| formula | system | theory | remark | result |
|---|---|---|---|---|
| gaseous AlF3(thf) | name: trifluoro(tetrahydrofuran)aluminium | G0W0@ωB97X-D3(BJ)//ωB97X-D3(BJ) | not checked against measurements | ionization energy of occupied level 20, counted from the highest, degenerate levels grouped 35.0 eV; ionization energy of occupied level 21, counted from the highest, degenerate levels grouped 35.1 eV |
| gaseous ZnEt2(NMe3) | name: diethyl(trimethylamine)zinc | G0W0@ωB97X-D3(BJ)//ωB97X-D3(BJ) | not checked against measurements | ionization energy of occupied level 20, counted from the highest, degenerate levels grouped 19.1 eV; ionization energy of occupied level 21, counted from the highest, degenerate levels grouped 19.3 eV; ionization energy of occupied level 22, counted from the highest, degenerate levels grouped 20.4 eV; ionization energy of occupied level 23, counted from the highest, degenerate levels grouped 23.0 eV; ionization energy of occupied level 24, counted from the highest, degenerate levels grouped 23.5 eV; ionization energy of occupied level 25, counted from the highest, degenerate levels grouped 29.4 eV |
| gaseous GaMe2(NHtBu) | name: (tert-butylamido)dimethylgallium | G0W0@ωB97X-D3(BJ)//ωB97X-D3(BJ) | not checked against measurements | ionization energy of occupied level 20, counted from the highest, degenerate levels grouped 27.1 eV |
| gaseous InCl2(dmae) | name: dichloro(2-dimethylaminoethoxo)indium | G0W0@ωB97X-D3(BJ)//ωB97X-D3(BJ) | not checked against measurements | ionization energy of occupied level 20, counted from the highest, degenerate levels grouped 23.6 eV; ionization energy of occupied level 21, counted from the highest, degenerate levels grouped 24.2 eV; ionization energy of occupied level 22, counted from the highest, degenerate levels grouped 24.3 eV; ionization energy of occupied level 23, counted from the highest, degenerate levels grouped 24.8 eV; ionization energy of occupied level 24, counted from the highest, degenerate levels grouped 25.1 eV; ionization energy of occupied level 25, counted from the highest, degenerate levels grouped 25.3 eV |